Task: estimate the DFT-r2SCAN result for K2LuAgI6 (space group Fm-3m).
Answer: hole effective mass (harmonic mean over directions) 0.491 m0

Task: estimate the DFT-PBE result for HfTi2SnO8 (space group Imm2).
Answer: hole effective mass (harmonic mean over directions) 2.105 m0

Q: What does DFT-PBE give for a two-dimensional crystal of ordered HfSe₁.₅S₀.₅ (uniaxial strain of +0.8% parallel to the shortest primitive vector)?
A: The hole effective mass (harmonic mean over directions) is 0.200 m0, the total energy per atom referenced to zero strain is 0.515 meV/atom and the uniaxial stress (tension positive) is 0.549 N/m.

Q: What does PBE+D3 give for ZnSiO3 (space group Cm) (remark: doubtful)?
A: The hole effective mass (harmonic mean over directions) is 1.430 m0.